Computed values

compound  system  functional  remark  result
dissociation of adsorbed MoO2Br2 into adsorbed MoO2Br and Br on Si-precovered Mo(110) (10.7 Si atoms per nm²)  1.12 nm² cell  harmonic transition-state theory on r2SCAN+rVV10//rev-vdW-DF2  the same calculation in rev-vdW-DF2 missed its lab check on clean surfaces' barriers; no saddle, as the path falls straight to the products; may be too fast, as any rise to the separated fragments isn't counted  reactive sticking coefficient at 300 °C (log10) 0.0
reaction Ru(tmm)(CO)3* → Ru(CH2C(CH)CH2)(CO)3* + H* on Ru(0001) precovered with 7.5 H per nm²  1.59 nm² cell, tmm: trimethylenemethane  harmonic transition-state theory on optB88-vdW//rev-vdW-DF2  the same calculation in rev-vdW-DF2 missed its lab check on clean surfaces' barriers; may be too fast, as any rise to the separated fragments isn't counted  log10 of the reactive uptake coefficient at 300 °C, excluding site blocking by the layer 0.0